We ran r²SCAN+rVV10 on rhombohedral HgIn₂Te₂ (R-3m) and found that its density is 6.17 g/cm3 and its cohesive energy (E_coh) is 2.46 eV/atom.